First-principles data

r²SCAN+U gives Na2FeAlMo2O10 [P-6m2] a stabilisation energy of spiral magnetic order with respect to the lowest-energy collinear order of 15.7 meV per magnetic atom, a spin-spiral rotation angle per unit length of 366 ° per nm, a spin-spiral period length 2π/q of 10 Å and a canting angle from collinear alignment of the spin spiral's closest spins that rotate relative to each other of 60 deg.
r²SCAN+U gives Ruddlesden–Popper Sr<sub>3</sub>V<sub>2</sub>O<sub>7</sub> [I4/mmm] a stabilisation energy of spiral magnetic order with respect to the lowest-energy collinear order of 0.0 meV per magnetic atom, a fraction of the spin-twist energy cost canceled by competing exchange interactions of 5 %, a canting angle from collinear alignment of the spin spiral's closest spins that rotate relative to each other of 0.00 deg and a spin-spiral rotation angle per unit length of 0 ° per nm.
r²SCAN+U gives manganese hexafluorotitanate (MnTiF<sub>6</sub>) [R-3] a stabilisation energy of spiral magnetic order with respect to the lowest-energy collinear order of 0.0 meV per magnetic atom, a canting angle from collinear alignment of the spin spiral's closest spins that rotate relative to each other of 0.00 deg and a spin-spiral rotation angle per unit length of 0 ° per nm.
r²SCAN+U gives Sr<sub>4</sub>Ni<sub>3</sub>O<sub>9</sub> [P321] a stabilisation energy of spiral magnetic order with respect to the lowest-energy collinear order of 0.0 meV per magnetic atom, a canting angle from collinear alignment of the spin spiral's closest spins that rotate relative to each other of 0.00 deg and a spin-spiral rotation angle per unit length of 0 ° per nm.
r²SCAN+U predicts that Na<sub>4</sub>Fe<sub>2</sub>Mo<sub>3</sub>O<sub>14</sub> [R3m] has a stabilisation energy of spiral magnetic order with respect to the lowest-energy collinear order of 14.3 meV per magnetic atom, a spin-spiral rotation angle per unit length of 364 ° per nm, a spin-spiral period length 2π/q of 10 Å and a canting angle from collinear alignment of the spin spiral's closest spins that rotate relative to each other of 60 deg.
r²SCAN+U gives Li2NiO2 [P-3m1] a stabilisation energy of spiral magnetic order with respect to the lowest-energy collinear order of 0.0 meV per magnetic atom, a spin-spiral rotation angle per unit length of 0 ° per nm and a canting angle from collinear alignment of the spin spiral's closest spins that rotate relative to each other of 0.00 deg.
r2SCAN gives LiAgFeNbO5 [C2] a stabilisation energy of spiral magnetic order with respect to the lowest-energy collinear order of 15.3 meV per magnetic atom, a spin-spiral rotation angle per unit length of 268 ° per nm, a spin-spiral period length 2π/q of 13 Å and a canting angle from collinear alignment of the spin spiral's closest spins that rotate relative to each other of 46 deg.
r²SCAN+U predicts that Mg14Cd4Ni3O21 [C2/m] has a stabilisation energy of spiral magnetic order with respect to the lowest-energy collinear order of 1.0 meV per magnetic atom, a spin-spiral rotation angle per unit length of 242 ° per nm, a spin-spiral period length 2π/q of 15 Å and a canting angle from collinear alignment of the spin spiral's closest spins that rotate relative to each other of 81 deg.